At the HSE06-D3(BJ)//r2SCAN+rVV10 level, the reaction O-V(C5H5)* + H2O → O-V(OH)* + CpH (co-reactant's ligand exchange; following O-H* + VCp2 → O-V(C5H5)* + CpH; the grafted V is bonded to one O and one OH of the surface) on alpha-cristobalite SiO₂ (101) surface, single silanol coverage 4.9 /nm² (A = 1.63 nm² per surface cell) (remark: not checked against measurements) shows an adsorption energy before reaction (negative if bound) of -0.83 eV, an E(separated products) − E(separated reactants) of 0.98 eV, a reaction energy at the most stable site found, from separated reactants to separated products of 0.92 eV, an energy of the adsorbed products relative to the separated reactants, before desorption of -0.02 eV and an E_des (product) of 1.00 eV.